Q: What does r2SCAN give for ordered Mg0.5Zn0.5O (space group P-4m2) (at 4.5 GPa)?
A: The κ_l,avg (300 K) is 48.42 W/(m K), the in-plane (⊥ c) lattice thermal conductivity at 300 K is 52.70 W/(m K), the κ_L along the c axis at 300 K is 39.86 W/(m K) and the orientation-averaged phonon thermal conductivity at 300 K for isotopically pure material is 53.42 W/(m K).

Task: estimate the CAM-B3LYP+SOC result for Zn2SiO4 (space group I-42d).
Answer: calculated lowest direct bandgap 8.046 eV
In the lab, Zn2SiO4 (willemite, R-3) shows a band gap of 5.4 eV.